{"compound": "amorphous InZnO_x (In/Zn = 5/1)", "system": "O atom (neighbours Zn at 2.00 Å (which has 5 O), Zn at 2.02 Å (4 O), Zn at 2.16 Å (5 O), In at 2.18 Å (5 O); 2.75 Å from the defect) at an O vacancy (charge 0; the missing O was bonded to 3 In; nearest metals In at 1.8 Å, In at 1.9 Å, In at 2.2 Å, Zn at 3.4 Å and Zn at 3.5 Å)", "method": "LAK on r²SCAN geometries", "remark": "such values missed their lab check; a learned potential made the glass; it may ionize in a larger cell; includes a lasting rearrangement of the glass; the sign means little, as η is near 1", "¹⁷O quadrupolar coupling constant C_Q [MHz]": -2.01, "EFG tensor asymmetry": 0.90}
{"compound": "amorphous InGaZnO_x (In/Ga/Zn molar ratio 2/1/2)", "system": "O atom (bonded to 1 Ga and 2 Zn; 2.98 Å from the defect) at interstitial H (charge -1; as H on metal; nearest metals Ga at 1.7 Å, In at 1.8 Å, Zn at 3.0 Å, In at 3.0 Å and Zn at 3.1 Å)", "method": "HSE06 on r²SCAN geometries", "remark": "such values missed their lab check; a learned potential made the glass; usually not the lowest form at this charge; includes a lasting rearrangement of the glass", "¹⁷O quadrupolar coupling constant C_Q [MHz]": 2.74}
{"compound": "amorphous InGaO_x (In/Ga = 1/1)", "system": "O atom (bonded to 3 In and 1 Ga; to 3 In without the defect; 2.28 Å from the defect) at interstitial H (charge -1; as a hydroxyl; nearest metals In at 2.5 Å, In at 2.5 Å, In at 2.6 Å, In at 2.8 Å and Ga at 3.0 Å)", "method": "HSE06 on r²SCAN geometries", "remark": "such values missed their lab check; a learned potential made the glass; metals trap two of the electrons, and in HSE06 such forms are almost never as stable as charge +1; includes a lasting rearrangement of the glass", "¹⁷O quadrupolar coupling constant C_Q [MHz]": -3.71}
{"compound": "amorphous In-Ga-Zn oxide (In:Ga:Zn = 2:1:3)", "system": "O atom (bonded to 1 In and 3 Zn at 1.97 to 2.14 Å), defect-free, quenched sample 6", "method": "LAK on r²SCAN geometries", "remark": "such values missed their lab check; a learned potential made the glass", "¹⁷O quadrupolar coupling constant C_Q [MHz]": 2.59}
{"compound": "amorphous InGaO_x (In/Ga = 1/5)", "system": "O atom (bonded to 3 Ga; 1.57 Å from the defect) at interstitial H (charge +1; as a hydroxyl; nearest metals Ga at 2.4 Å, Ga at 2.5 Å, Ga at 2.6 Å, In at 2.8 Å and Ga at 2.8 Å)", "method": "DFT (r2SCAN)", "remark": "such values missed their lab check; a learned potential made the glass", "¹⁷O quadrupolar coupling constant C_Q [MHz]": 4.32, "EFG tensor asymmetry": 0.12}
{"compound": "amorphous InGaZnO4 (a-InGaZnO4)", "system": "O atom (neighbours In at 2.06 Å (which has 4 O), In at 2.07 Å (4 O), In at 2.17 Å (6 O); 2.48 Å from the defect) at an O vacancy (charge +2; the missing O was bonded to 3 In; nearest metals In at 2.1 Å, In at 2.2 Å, In at 2.4 Å, Ga at 3.2 Å and In at 3.3 Å)", "method": "LAK on r²SCAN geometries", "remark": "such values missed their lab check; a learned potential made the glass", "¹⁷O quadrupolar coupling constant C_Q [MHz]": 6.43, "EFG tensor asymmetry": 0.23}
{"compound": "amorphous InGaZnO_x (In/Ga/Zn molar ratio 2/3/1)", "system": "O atom (bonded to 2 In and 1 Ga; 3.38 Å from the defect) at an O vacancy (charge +2; the missing O was bonded to 3 In and 1 Ga; nearest metals In at 2.4 Å, In at 2.4 Å, In at 2.5 Å, Ga at 2.6 Å and Ga at 2.6 Å)", "method": "LAK on r²SCAN geometries", "remark": "such values missed their lab check; a learned potential made the glass; includes a lasting rearrangement of the glass", "¹⁷O quadrupolar coupling constant C_Q [MHz]": 5.21}
{"compound": "amorphous InZnO_x (In/Zn = 1/2)", "system": "O atom (bonded to 1 In and 3 Zn; 3.14 Å from the defect) at interstitial H (charge -1; as H on metal; nearest metals Zn at 1.6 Å, Zn at 1.7 Å, Zn at 3.2 Å, Zn at 3.2 Å and Zn at 3.2 Å)", "method": "LAK on r²SCAN geometries", "remark": "such values missed their lab check; a learned potential made the glass; usually not the lowest form at this charge", "¹⁷O quadrupolar coupling constant C_Q [MHz]": -1.74}
{"compound": "amorphous InZnO_x (In/Zn = 1/5)", "system": "O atom (bonded to 4 Zn; 3.79 Å from the defect) at interstitial H (charge -1; as a hydroxyl; nearest metals Zn at 2.4 Å, Zn at 2.5 Å, Zn at 2.7 Å, Zn at 2.8 Å and In at 2.8 Å)", "method": "LAK on r²SCAN geometries", "remark": "such values missed their lab check; a learned potential made the glass; it may ionize in a larger cell; metals trap two of the electrons, and in HSE06 such forms are almost never as stable as charge +1; includes a lasting rearrangement of the glass", "¹⁷O quadrupolar coupling constant C_Q [MHz]": 1.28}
{"compound": "amorphous Ga-Zn oxide (Ga:Zn = 5:1)", "system": "O atom (bonded to 2 Ga and 1 Zn at 1.82 to 2.00 Å) (the lower in coupling of 2 such), defect-free, quenched sample 8", "method": "LAK on r²SCAN geometries", "remark": "such values missed their lab check; a learned potential made the glass", "¹⁷O quadrupolar coupling constant C_Q [MHz]": 4.88}
{"compound": "amorphous InGaZnO_x (In/Ga/Zn molar ratio 1/4/1)", "system": "O atom (bonded to 2 In and 1 Ga; 2.80 Å from the defect) at interstitial H (charge +1; as a hydroxyl; nearest metals Ga at 2.4 Å, Ga at 2.4 Å, Ga at 2.7 Å, In at 3.1 Å and Ga at 3.1 Å)", "method": "DFT (r2SCAN)", "remark": "such values missed their lab check; a learned potential made the glass", "¹⁷O quadrupolar coupling constant C_Q [MHz]": 5.11, "EFG tensor asymmetry": 0.78}
{"compound": "amorphous In-Zn oxide (In:Zn = 1:1)", "system": "O atom (bonded to 4 In; 2.53 Å from the defect) at an O vacancy holding two H (charge 0; as two H on metals; the missing O was bonded to 2 In and 2 Zn; nearest metals Zn at 2.0 Å, In at 2.1 Å, Zn at 2.5 Å, In at 2.7 Å and In at 3.4 Å)", "method": "DFT (r2SCAN)", "remark": "such values missed their lab check; a learned potential made the glass; the structure isn't a minimum in HSE06", "¹⁷O quadrupolar coupling constant C_Q [MHz]": 2.12, "EFG tensor asymmetry": 0.27}
{"compound": "amorphous InGaZnO_x (In/Ga/Zn molar ratio 4/1/1)", "system": "O atom (bonded to 2 In and 1 Zn at 2.06 to 2.20 Å), defect-free, quenched sample 7", "method": "r²SCAN with semicore states", "remark": "such values missed their lab check; a learned potential made the glass", "¹⁷O quadrupolar coupling constant C_Q [MHz]": -3.14}
{"compound": "amorphous In-Zn oxide (In:Zn = 1:3)", "system": "O atom (bonded to 2 In and 2 Zn; 3.28 Å from the defect) at an O vacancy holding two H (charge 0; as two H on metals; the missing O was bonded to 3 In and 1 Zn; nearest metals In at 1.7 Å, Zn at 2.3 Å, In at 2.4 Å, In at 2.7 Å and In at 3.6 Å)", "method": "LAK on r²SCAN geometries", "remark": "such values missed their lab check; a learned potential made the glass", "¹⁷O quadrupolar coupling constant C_Q [MHz]": 2.11}
{"compound": "amorphous InZnO_x (In/Zn = 2/1)", "system": "O atom (bonded to 3 In and 1 Zn; 3.99 Å from the defect) at two interstitial H from a split H2 (charge 0; as one H on metal and a hydroxyl; the metals nearest to either H are Zn at 1.6 Å, Zn at 2.4 Å, In at 2.5 Å, Zn at 2.6 Å and In at 2.7 Å)", "method": "LAK on r²SCAN geometries", "remark": "such values missed their lab check; a learned potential made the glass", "¹⁷O quadrupolar coupling constant C_Q [MHz]": 1.71}
{"compound": "amorphous In-Ga-Zn oxide (In:Ga:Zn = 1:1:2)", "system": "O atom (bonded to 4 Zn; 3.10 Å from the defect) at an O vacancy holding two H (charge 0; as two H on metals; the missing O was bonded to 1 In, 1 Ga and 2 Zn; nearest metals In at 2.1 Å, Zn at 2.1 Å, Zn at 2.1 Å, Ga at 2.5 Å and Zn at 3.4 Å)", "method": "HSE06 on r²SCAN geometries", "remark": "such values missed their lab check; a learned potential made the glass", "¹⁷O quadrupolar coupling constant C_Q [MHz]": -1.08}
{"compound": "amorphous InGaZnO_x (In/Ga/Zn molar ratio 2/1/1)", "system": "O atom (bonded to 1 In and 2 Zn; 3.15 Å from the defect) at an O vacancy holding one H (charge -1; as H on metal; the missing O was bonded to 1 Ga and 2 Zn; nearest metals Zn at 1.6 Å, Ga at 1.6 Å, Zn at 2.6 Å, Zn at 2.7 Å and Zn at 3.4 Å)", "method": "DFT (r2SCAN)", "remark": "such values missed their lab check; a learned potential made the glass; it may ionize in a larger cell; metals trap two of the electrons, and in HSE06 such forms are almost never as stable as charge +1", "¹⁷O quadrupolar coupling constant C_Q [MHz]": 3.93, "EFG tensor asymmetry": 0.46}
{"compound": "amorphous In2O3", "system": "O atom (bonded to 4 In at 2.12 to 2.23 Å) (the higher in coupling of 2 such), defect-free, quenched sample 7", "method": "LAK on r²SCAN geometries", "remark": "such values missed their lab check; a learned potential made the glass", "¹⁷O quadrupolar coupling constant C_Q [MHz]": 2.17}
{"compound": "amorphous GaZnO_x (Ga/Zn = 1/2)", "system": "O atom (bonded to 1 Ga and 3 Zn; 3.88 Å from the defect) at interstitial H (charge +1; as a hydroxyl; nearest metals Zn at 2.4 Å, Zn at 2.4 Å, Zn at 2.4 Å, Ga at 2.6 Å and Zn at 2.8 Å)", "method": "DFT (r2SCAN)", "remark": "such values missed their lab check; a learned potential made the glass; includes a lasting rearrangement of the glass", "¹⁷O quadrupolar coupling constant C_Q [MHz]": -3.58, "EFG tensor asymmetry": 0.58}
{"compound": "amorphous GaZnO_x (Ga/Zn = 2/1)", "system": "O atom (bonded to 2 Ga and 1 Zn; 2.87 Å from the defect) at interstitial H (charge -1; as H on metal; nearest metals Zn at 1.7 Å, Zn at 1.7 Å, Ga at 2.5 Å, Ga at 3.1 Å and Ga at 3.3 Å)", "method": "HSE06 on r²SCAN geometries", "remark": "such values missed their lab check; a learned potential made the glass; usually not the lowest form at this charge; includes a lasting rearrangement of the glass", "¹⁷O quadrupolar coupling constant C_Q [MHz]": 6.29}
{"compound": "amorphous InGaO_x (In/Ga = 1/2)", "system": "O atom (bonded to 1 In and 2 Ga; 2.89 Å from the defect) at interstitial H (charge -1; as a hydroxyl; nearest metals Ga at 2.5 Å, In at 2.6 Å, Ga at 2.8 Å, In at 2.9 Å and Ga at 2.9 Å)", "method": "HSE06 on r²SCAN geometries", "remark": "such values missed their lab check; a learned potential made the glass; metals trap two of the electrons, and in HSE06 such forms are almost never as stable as charge +1; includes a lasting rearrangement of the glass", "¹⁷O quadrupolar coupling constant C_Q [MHz]": 5.49}
{"compound": "amorphous In-Ga-Zn oxide (In:Ga:Zn = 5:1:6)", "system": "O atom (bonded to 1 In, 1 Ga and 2 Zn; 3.04 Å from the defect) at an O vacancy holding one H (charge +1; as H on metal; the missing O was bonded to 4 Zn; nearest metals Zn at 1.9 Å, Zn at 1.9 Å, Zn at 1.9 Å, Zn at 2.2 Å and Ga at 3.4 Å)", "method": "DFT (r2SCAN)", "remark": "such values missed their lab check; a learned potential made the glass", "¹⁷O quadrupolar coupling constant C_Q [MHz]": 2.07, "EFG tensor asymmetry": 0.84}
{"compound": "amorphous GaZnO_x (Ga/Zn = 1/5)", "system": "O atom (bonded to 1 Ga and 3 Zn; 3.35 Å from the defect) at interstitial H (charge -1; as a hydroxyl; nearest metals Zn at 2.4 Å, Zn at 2.6 Å, Zn at 2.7 Å, Zn at 2.7 Å and Zn at 2.7 Å)", "method": "LAK on r²SCAN geometries", "remark": "such values missed their lab check; a learned potential made the glass; metals trap two of the electrons, and in HSE06 such forms are almost never as stable as charge +1; includes a lasting rearrangement of the glass; the sign means little, as η is near 1", "¹⁷O quadrupolar coupling constant C_Q [MHz]": -1.80}
{"compound": "amorphous In-Ga-Zn oxide (In:Ga:Zn = 3:2:1)", "system": "O atom (bonded to 1 In, 1 Ga and 1 Zn; 3.20 Å from the defect) at an O vacancy (charge +2; the missing O was bonded to 1 Ga and 3 Zn; nearest metals Zn at 2.4 Å, Zn at 2.5 Å, Zn at 2.6 Å, Ga at 2.7 Å and In at 3.1 Å)", "method": "DFT (r2SCAN)", "remark": "such values missed their lab check; a learned potential made the glass", "¹⁷O quadrupolar coupling constant C_Q [MHz]": 3.94, "EFG tensor asymmetry": 0.80}